Computed values

ZrO₂, tetragonal, S.G. P42/nmc, cation sites 6.25% Sc and 3.12% W (stress-free, one quasi-random Zr29Sc2WO64 cell) was studied in DFT (LDA) (remark: not checked against measurements; the cell is held, and may deform if free), where its mean optical dielectric constant equals 5.62.